DFT results

Zr4Nb4SnGe3 in Amm2 by r2SCAN => average distance between Ge and its 9 nearest neighbours 2.825 Å